| compound | symmetry | case | functional | substitutional energy [eV] |
|---|---|---|---|---|
| Ta2GaC MAX phase | P63/mmc | Ag substituting for Ga, 1 in 8 | r2SCAN meta-GGA | 1.27 |